Crystal	Symmetry	Method	Remark	net magnetization [μ_B/atom]
Ni5Pd30B4	I4/m	DFT-PBEsol	the magnetic order is undecided	0.19
Zn4SbSe2Br	I-42m	r2SCANh	-	0.00
Tl4SnTe3	I4/mcm	r2SCAN+rVV10	-	0.00
wurtzite CdTe	-	HSE06+D3	-	0.00
CuCdO2	Cmme	r2SCAN+U	-	0.00
InMoO3	P-1	r2SCAN+U	-	0.00
Ni2Pd4In	Cmmm	DFT-PBEsol	the magnetic order is undecided	0.00
Y2TiN2	Pbcm	DFT-r2SCAN	-	0.00
LiWSbO6	P312	DFT-r2SCAN	-	0.00
CrRuTe3	Pm	r2SCAN+rVV10	the magnetic order is undecided	0.69
Y5N4	R-3m	DFT-r2SCAN	-	0.00
Ag2TeO2	P21/c	r2SCAN+rVV10	-	0.00
NaZnBi6	P21/m	r2SCAN+rVV10	-	0.00
CuCoScF7	C2221	r2SCAN+U	-	0.00
GeTc2O6	C2/m	DFT-HSE06	-	0.00
Co4PdS5	I-4	DFT-PBEsol	-	0.00